DFT results

Formula; Space group; System; Functional; Remark; Substitution energy [eV]
Hf₃Zr₆N; Cmc2₁, no. 36; nitrogen-site fluorine (F_N), 1 out of 4; SevenNet-l3i5 (machine-learned potential); -; 0.34
SrSnSeTe; Pmm2, no. 25; strontium-site lanthanum (La_Sr), 1 out of 8; r²SCAN; -; 0.37
SrGaAlS₄; P4/nbm, no. 125; aluminum-site mercury (Hg_Al), 1 out of 4; GGA-PBEsol; doubtful; 4.13
CdHg₅Te₆; P1, no. 1; mercury-site gold (Au_Hg) (site 3 of 5), 1 out of 10; optB86b-vdW; doubtful: it includes the strain energy of another functional's geometry; 0.55
MgAg₂InF₇; Imma, no. 74; indium-site aluminum (Al_In), 1 out of 4; PET-OMat-S (machine-learned potential); -; -4.14
ordered W₀.₂₅Mo₀.₇₅S₀.₅Se₁.₅; Pm, no. 6; molybdenum-site chromium (Cr_Mo) (site 2 of 3), 1 out of 6; HSE; doubtful: it includes the strain energy of another functional's geometry; 1.99
cubic Laves phase TiCo₂; -; cobalt-site beryllium (Be_Co), 1 out of 16; PET-OMat-S (machine-learned potential); -; -0.60
SbSeI; P21/c; S substituting for I, 1 in 12; r2SCAN+D4; doubtful: it includes the strain energy of another functional's geometry; 1.50